Crystal, Symmetry, Case, Functional, Result
YAl2Si2, C2/m, -, PBEsol, enthalpy of formation -0.34 eV per atom
Ta2Si3C5, P3m1, -0.75% uniaxial strain along [0001], HSE06, V/N 11.8 Å^3/atom